rev-vdW-DF2 gives LiIn2Sn in #225 (remark: doubtful) an average Fermi velocity of 6.473 10⁵ m/s.

LDA (VWN) predicts that NbMn2Al in #225 (same cell size and shape as NbRu2Al) has a DOS near EF (about ±0.2 eV) of 0.901 states/eV per atom, an average Fermi velocity of 1.977 10⁵ m/s, a spin polarization P close to the Fermi level of -92.80 % and a maximum local spin moment of 1.210 Bohr magnetons.